First-principles data

r2SCAN gives Sr2Mg4Au3Zn (P-4m2) a states at Fermi level with spin-orbit coupling of 0.49 per eV per atom.
r2SCAN predicts that triclinic AuLa4Pd7 (P-1, No. 2) has a mean Bader charge (La) of 1.49 e, a mean Bader charge (Pd) of -0.75 e and a mean Bader charge (Au) of -0.67 e.
r2SCAN gives tetragonal Pt2Si2Sr (P4/nmm, No. 129) a resistivity times mean free path along worst axis of 48.8 ×10⁻¹⁶ Ω m².
r2SCAN predicts that hexagonal Al3Sc (P63/mmc, No. 194) has a mean Bader charge (Sc) of 1.28 e and a mean Bader charge (Al) of -0.43 e.
r2SCAN gives hexagonal Al2Rh3Sr (P6/mmm, No. 191) a field gradient Vzz (Sr) of 5.20 ×10²¹ V/m², a field gradient's asymmetry (Sr) of 0.00, a quadrupole coupling size (Sr) of 38.3 MHz, a highest NQR line (Sr) of 6.39 MHz, a field gradient Vzz (Rh) of 8.08 ×10²¹ V/m² and a field gradient's asymmetry (Rh) of 0.98.
r2SCAN predicts that tetragonal BaInMg2Si (I4mm, No. 107) has an electrons per atom (filled shells, Ba 5p) of 6.0, a band centre from the Fermi level (filled shells, Ba 5p) of -13.82 eV, an electrons per atom (filled shells, In 5s) of 1.5, a band centre from the Fermi level (filled shells, In 5s) of -5.71 eV, an electrons per atom (filled shells, In 5p) of 3.3 and a band centre from the Fermi level (filled shells, In 5p) of -1.85 eV.
r2SCAN predicts that cubic Ba2O6WZn (Fm-3m, No. 225) has a highest NQR line (O) of 0.577 MHz.
r²SCAN+U+rVV10 gives monoclinic C6H13Cl2Fe2NO11 (Cc, No. 9) an elastic constant (C44) of 11.8 GPa, an elastic constant (C55) of 8.4 GPa, an elastic constant (C66) of 6.7 GPa, an elastic constant (C15) of 2.2 GPa, an elastic constant (C25) of -0.6 GPa and an elastic constant (C35) of -0.3 GPa.
r²SCAN+U shifted to the HSE06 gap gives orthorhombic Cr5O18Sr9 (Cmc21, No. 36) a theoretical onset above band gap of 0.15 eV, an onset of direct absorption at 10 per μm of 2.92 eV, a direct absorption at 589 nm of 0.00 per μm and an efficiency of an ideal solar cell 0.5 μm thick by direct absorption of 10.3 %.
r²SCAN+U+rVV10 gives rhombohedral AgBr6Mn2Na (R3, No. 146) a nearest neighbours (Mn–Br) of 2.65 Å, a nearest neighbours (Ag–Br) of 2.75 Å and a nearest neighbours (Na–Br) of 2.83 Å.
r2SCAN gives orthorhombic Cu5InPd6 (Cmmm, No. 65) (remark: metallic, and in good metals electrons carry most of the heat) a bulk over shear modulus of 3.18, a longitudinal sound speed of 4.70 km/s, a transverse sound speed of 2.21 km/s, a mean sound speed of 2.49 km/s, a Debye temperature of 309 K and a minimum lattice thermal conductivity of 0.88 W/(m K).
r²SCAN+U+rVV10 predicts that Rb2MnBr4 (I4/mmm) has a bulk over shear modulus of 2.46, a longitudinal sound speed of 2.91 km/s, a transverse sound speed of 1.49 km/s, a mean sound speed of 1.67 km/s, a Debye temperature of 154 K and a minimum lattice thermal conductivity of 0.31 W/(m K).
r2SCAN gives Mg2B2O5 (P21/c) an electron density of states mass of 0.49 m_e, an effective density of conduction states at 300 K of 8.6e+18 per cm³, a distance to the next conduction band of 0.90 eV, a hole mass of 18 m_e, a hole density of states mass of 22 m_e and an effective density of valence states at 300 K of 2.6e+21 per cm³.
r²SCAN+rVV10 gives BaLaTe2 (R-3m) (remark: metallic, and in good metals electrons carry most of the heat) an electronic thermal conductivity by Wiedemann Franz at 300 K (r2SCAN) of 22 W/(m K), a bulk over shear modulus of 1.89, a longitudinal sound speed of 3.62 km/s, a transverse sound speed of 2.02 km/s, a mean sound speed of 2.25 km/s, a Debye temperature of 200 K and a minimum lattice thermal conductivity of 0.38 W/(m K).
r2SCAN predicts that tetragonal Ba3GaSr (P42/mnm, No. 136) has a volume of 50.6 Å³/atom.
r2SCAN predicts that trigonal AsN2Pa2 (P-3m1, No. 164) has a resistivity times mean free path along worst axis of 114 ×10⁻¹⁶ Ω m² and a spin polarisation of current of 47 %.